DFT results

Crystal, Space group, Method, Electron mass (at 11° from the normal to the bc plane) [m_e], Electron mass (along b) [m_e], Electron mass (at 11° from c) [m_e]
Ag2F3, C2/c, DFT-r2SCAN, 1.1, 4.2, 7.8